Simulation summary

## clean Mo(110) surface, reaction GaMe3 → C3H8Ga* + H* (by C-H scission; GaMe3 = trimethylgallium), 1.12 nm² cell
rev-vdW-DF2//r2SCAN+rVV10 results
remark: r2SCAN+rVV10 missed its lab check on barriers; a lower, reacted state exists
activation barrier (from the adsorbed state): 0.46 eV

## Nb(110) with a terrace Cl coverage of 0.8 nm⁻², etch step *NbOCl2 + *Cl → NbOCl3(g) (the Nb is an adatom, and takes Cl from the terrace), 1.23 nm² cell
r2SCAN+rVV10 results
remark: not checked against measurements; a higher saddle may lie on the way
activation barrier: 0.51 eV
reverse barrier (from the adsorbed products): 0.17 eV
overall barrier (largest rise from any state to a later one, desorption included): 5.78 eV

## otherwise clean Si(001)-2×1, reaction Ge2H5* → GeH2* + GeH3* (decomposition of an adsorbed fragment; the group's GeH3 moves to a surface Si atom that is two bonds from its site, and its Ge atom bonds to a surface Si atom that is three or more bonds from its site) at the two atoms of one dimer (Si-Ge2H5 and Si-H), 2.36 nm² cell
r2SCAN+rVV10 results
remark: this method missed its lab check on barriers; other bonds change too; the path was followed in a higher electronic state; the surface rearranged as it relaxed
activation barrier (from the start of the path): 1.48 eV
reverse barrier (from an intermediate): 0.46 eV

## otherwise clean InP(110), reaction C2H5* → H* + C2H4(g) (β-hydride elimination; the group's β H atom goes to a surface P atom that is bonded to its site) at two bonded surface atoms (In-C2H5 and bare P), 1.47 nm² cell
RPBE//r2SCAN+rVV10 results
remark: not checked against measurements; the reference surface relaxed to a lower form
activation barrier: 1.11 eV
reverse barrier (from the adsorbed products): 0.60 eV

## Ir(111), with a quarter layer of O in fcc hollows (2×2), reaction RuCp2 → Ru(C5H5)* + C5H5* (dissociative adsorption), 1.02 nm² cell
r2SCAN+rVV10 results
remark: this method missed its lab check on barriers; a lower path may exist; the saddle covers only part of the step
activation barrier (from the adsorbed state): 0.26 eV
transition-state energy (relative to the separated reactants): -0.36 eV
reverse barrier (from an intermediate): 0.57 eV
overall barrier (largest rise from any state to a later one): 0.26 eV

## methylated a-SiO2 slab modeling SiOCH, bearing 2.8 Si-CH3 groups and 1.4 OH groups per nm², reaction O-H* + HfCp2Me2 → O-Hf(C5H5)2Me* + CH4 (HfCp2Me2 = bis(cyclopentadienyl)dimethylhafnium), 1.45 nm² cell
ωB97M-V//r2SCAN+rVV10 results
remark: r2SCAN+rVV10 missed its lab check on barriers; one patch of a glass that a learned potential made; the slab may have a lower form
activation barrier (from the adsorbed state): 0.48 eV
transition-state energy (relative to the separated reactants): -0.35 eV

## amorphous Si2N2O, reaction Si-O + HBr → Si-Br + H-O of one molecule with one Si-O bond, at the bond with the lowest transition state found
rev-vdW-DF2 on r2SCAN+rVV10 geometries results
remark: barely checked against measurements; a learned potential made the glass; probably about 0.2 eV too low, to judge by coupled cluster on molecules; the attacked bond doesn't fully break
activation barrier (from the molecule's lowest state beside the bond): 0.26 eV

## hydroxylated monoclinic ZrO2(-111), with 4.5 bridging OH per nm², reaction C3H9OSi* + H* → C3H10OSi at a full inhibitor layer of (dimethylamino)trimethylsilane (bound by SiMe3(NMe2) + H* → SiC3H9* + C2H7N; 3.0 per nm²), 1.33 nm² cell
r2SCAN+rVV10 results
remark: this method missed its lab check on layers' densities and losses
activation barrier: 0.60 eV
reaction energy (to the adsorbed products): 0.59 eV
reaction energy (to the separated products): 2.00 eV
desorption energy of the gaseous product: 1.41 eV

## amorphous Si3N4 with 4.3 NH2 and 4.3 NH per nm², reaction PhCOOH → C7H5O2* + H* (by O-H scission, opening one of the surface's Si-N bonds; PhCOOH = benzoic acid), 1.16 nm² cell
HSE06-D3(BJ)//r2SCAN+rVV10 results
remark: r2SCAN+rVV10 missed its lab check on barriers; its edge-sharing tetrahedra may be unusually reactive; one patch of a glass that a learned potential made; the saddle covers only part of the step; the slab has a lower form
activation barrier (from the adsorbed state): 0.53 eV
transition-state energy (relative to the separated reactants): -0.71 eV

## hydroxylated monoclinic HfO2(-111) with 2.3 terminal and 2.3 bridging OH/nm², reaction O-H* + SiPh(OMe)3 → O-SiPh(OMe)2* + MeOH (first ligand exchange), 1.31 nm² cell
RPBE//r2SCAN+rVV10 results
remark: r2SCAN+rVV10 missed its lab check on barriers; a higher saddle may lie on the way; the saddle covers only a later part of the step
activation barrier (from the start of the path): 0.77 eV
transition-state energy (relative to the separated reactants): 1.25 eV
reverse barrier (from the adsorbed products): 1.89 eV
overall barrier (largest rise from any state to a later one, desorption included): 1.25 eV

## H-covered Si(001)-2×1, with one Sb atom just under the site, reaction H* + H* → H2(g) (recombinative desorption) at neighbouring atoms of two dimers in one row (Si-H and Si-H), 2.36 nm² cell
RPBE//r2SCAN+rVV10 results
remark: r2SCAN+rVV10 missed its lab check on barriers; its electronic state is in doubt
activation barrier: 1.42 eV
reverse barrier (from the adsorbed products): 0.44 eV

## hydroxylated bixbyite Y2O3(111) with 3.1×10¹⁴ cm⁻² bridging OH groups, reaction OH* + MeSO3H → O3SMe* + H2O (surface group's replacement), 1.94 nm² cell
RPBE//r2SCAN+rVV10 results
remark: not checked against measurements; a barrierless path may exist; a higher saddle may lie on the way; a lower path may exist; the product isn't quite the equation's; the saddle covers only a later part of the step; the saddle may be that of another motion
activation barrier (from the start of the path): -0.01 eV
transition-state energy (relative to the separated reactants): -0.82 eV
reverse barrier (from the adsorbed products): 0.60 eV
overall barrier (largest rise from any state to a later one, desorption included): 0.55 eV